Calculated properties

According to hybrid DFT (HSE06), a nitrogen dopant on an oxygen site (NO) in anatase (titanium dioxide) (net spin 1 μB at charge 0 and 0 μB at charge -1) (remark: one charge is never the lowest (negative U)) has an ε(0/-1) − Ev of 1.71 eV and an Ec − ε(0/-1) of 1.97 eV. As measured, TiO2 (phase not stated) has a defect level above the valence band of 700 meV (for N, acceptor, N 2p states). At the LAK on r2SCAN geometries level, an O atom (bonded to 1 In, 1 Ga and 1 Zn; to 2 In, 1 Ga and 1 Zn without the defect; 3.42 Å from the defect) at an O vacancy with one H 2.1 Å away (charge -1; as H on metal; the missing O was bonded to 3 In; the metals nearest to the vacant site are In at 1.8 Å, In at 2.1 Å, In at 2.5 Å, In at 3.7 Å and In at 3.7 Å) in amorphous In-Ga-Zn oxide (In:Ga:Zn = 3:1:2) (remark: such values missed their lab check; a learned potential made the glass; the structure isn't a minimum in HSE06; it may ionize in a larger cell; metals trap two of the electrons, and in HSE06 such forms are almost never as stable as charge +1; the sign means little, as η is near 1) shows a ¹⁷O C_Q of -4.14 MHz. According to r2SCAN on HSE06 geometries, C on B's site next to O on N's site in BN (space group F-43m) (charge -1, spin 1/2, about Cs symmetry, nucleus: B with 4 N at 1.55 to 1.61 Å, 2.6 Å from the atom with the most spin, mean of 2 alike) has a CQ(¹¹B) of 0.44 MHz and a site spin magnetisation (Voronoi-cell integration) of 0.018 electrons. At the binary-encounter-Bethe (BEB) theory on G0W0 levels//ωB97X-D3(BJ) level, gaseous RhH2Cl (name: chlorodihydridorhodium) (remark: not checked against measurements; a species has a lower, rearranged form) shows a total electron-impact ionization cross section at 70 eV of 10.9 Å², a total electron-impact ionization cross section at 100 eV of 10.6 Å², a total electron-impact ionization cross section at 200 eV of 8.48 Å², a total electron-impact ionization cross section at 500 eV of 5.02 Å² and a total electron-impact ionization cross section at 1000 eV of 3.05 Å². At the harmonic transition-state theory on rev-vdW-DF2 level, the reaction Ru(tmm)(CO)3* + O* → Ru(CO)3* + CH2C(CH2)CH2O* on Ru(10-11) (tmm: trimethylenemethane) (remark: this method missed its lab check on barriers; a ligand is bound by another atom than usual; only an estimate, as no saddle converged) shows a log10 of the backward rate constant in site⁻¹ s⁻¹ at 300 °C and unit coverages of 2.6. At the TASK level, interstitial H near the Si(001)/HfSiO4 interface (0.2 Å into the amorphous HfSiO4 from interface 2, the lower (001) face of Si against HfSiO4, bonded to 1 O at charge +1, bonded to 1 Si at charge -1) (remark: one site in one model; shallow levels aren't counted; its depth differs with its charge) shows a preferred charge state for a Fermi level at the Si valence-band edge of 1 e and a q(EF = EC), Si of -1 e. At the PW6B95-D3(BJ)//ωB97X-D3(BJ) level, the gas-phase ligand exchange MoO(CH3)3Cl + Al(CH3)3 → MoO(CH3)4 + Al(CH3)2Cl (remark: not checked against measurements; the saddle lies below the separated products; a lower saddle may exist) shows a ΔH‡(298 K) relative to separated reactants on the singlet surface of -31.5 kJ/mol. At the HSE06 on r2SCAN geometries level, an O atom (bonded to 3 In; 3.35 Å from the defect) at interstitial H (charge -1; as a hydroxyl; nearest metals Zn at 2.5 Å, Zn at 2.6 Å, Ga at 2.6 Å, Zn at 2.7 Å and Zn at 3.0 Å) in non-crystalline In–Ga–Zn oxide with [In]:[Ga]:[Zn] = 5:1:6 (remark: such values missed their lab check; a learned potential made the glass; it may ionize in a larger cell; metals trap two of the electrons, and in HSE06 such forms are almost never as stable as charge +1; includes a lasting rearrangement of the glass) shows a ¹⁷O C_Q of 5.98 MHz. According to r2SCAN ΔSCF on r2SCAN+rVV10 geometries, an O atom (in HO2; bonded to H and O, and to In of the surface) of the adsorbed product of the step OH* + H2O2 → OOH* + H2O on (111) facet of In2O3 in the bixbyite structure, hydroxylated to 3.4 bridging OH per nm² (coverage 0.56 per nm²) (remark: not checked against measurements; the product may have lower forms; less sure, as electrons probably drifted into a level that the hole pulls down) has an O 1s binding energy shift relative to the O atom bonded to H and O in gas-phase H2O2 of -2.65 eV and a final-state screening contribution to the O 1s XPS shift with respect to O bonded to H and O in gas-phase H2O2 of -2.76 eV. At the DFT (r2SCAN) level, Pt migration by the vacancy mechanism in IrAl (space group Pm-3m) (on Ir's site, paired with a vacancy of Ir) (remark: this method missed its lab check; the ideal crystal is unstable in this method; an upper bound) shows a diffusion activation energy at constant vacancy concentration of 4.78 eV. At the optB88-vdW//rev-vdW-DF2 level, the H-transfer step from adsorbed CH3C(CH2)O to the Pt(111) surface, CH3C(CH2)O* → CH2C(CH2)O* + H* (remark: the same calculation in rev-vdW-DF2 missed its lab check) shows an Ea from the adsorbed reactant of 0.84 eV. At the PBEsol on r2SCAN geometries level, interstitial rhodium diffusion in titanium nitride (TiN) (space group Fm-3m, no. 225) (remark: not checked against measurements) shows an activation energy for migration in three dimensions of 0.54 eV and a transition-state solution energy of Rh, highest saddle, vs. elemental bulk Rh of 10.09 eV. According to r2SCAN+rVV10, (0001)-oriented wurtzite-type Al0.67Sc0.33N between Ru(0001) electrodes at zero bias (8 cation planes thick, ordered alloy with zigzag chains of the rarer cation, hcp Ru strained to fit the film, abrupt single-domain model, with 1/3 N added for each outermost cation at its top interface, polarized away from the top interface) (remark: not checked against measurements) has a zero-field OOP polarization of the mid-film geometry (layered-hexagonal ref.) of 104.7 μC/cm², an electric displacement field (D) at the film midplane of 103.8 μC/cm², an out-of-plane strain at the film center relative to bulk with the same in-plane lattice parameters of -0.1 % and an average out-of-plane polar cation–anion displacement in the bulk of 0.50 Å. At the PBEsol ΔSCF on HSE06 geometries level, a Si atom (bonded to 3 O at 1.61 to 1.63 Å and 1 Si at 2.34 Å; 4.0 Å from the defect's centre; 0.6 Å into the amorphous SiO2 from the interface) at a Si dangling bond (backed by three O) (charge 0; spin moment 1 μB; 1.2 Å into the amorphous SiO2 from the interface) in a stack of Si(111)–SiO2 interface model 2 (remark: atoms' shifts narrowly missed their lab check; one small model of the interface; the frozen core made Si's shifts 12% too large in test molecules) shows a Si 2p initial-state shift referenced to the same atom without the defect of 0.02 eV and a Si 2p ΔBE, final-state part (with defect minus without, same atom) of -0.01 eV. At the r2SCAN+rVV10 level, the reaction O-SbCl2* + Sb(SiMe3)3 → O-SbCl(Sb(SiMe3)2)* + SiMe3Cl (ligand swap with a co-reactant; following O-H* + SbCl3 → O-SbCl2* + HCl; the grafted Sb is bonded to one O of the surface) on α-cristobalite SiO2(101) with 4.9 single silanols per nm² (1.63 nm² cell) shows a ZPE(TS) − ZPE(adsorbed state) of -0.01 eV, a zero-point correction to ETS, with the separated reactants as the zero of energy of 0.01 eV, a ΔE_ZPE of adsorption, prior to reaction of 0.01 eV and a zero-point vibrational contribution to the energy of reaction, from isolated reactants to isolated products of -0.01 eV. According to rev-vdW-DF2, atomic N at the stepped Mo(321) surface (the most weakly bound atom of an adsorbed layer of 5.4 N atoms/nm² (3 per cell), with the others left on the surface, most stable site) has a N height above the topmost atoms of the clean surface of 0.55 Å, a distance between N and the closest Mo atom of 1.95 Å, a nearest-neighbor N–N distance between this atom and the rest of the layer of 3.69 Å and a net Bader charge of N of -1.18 e.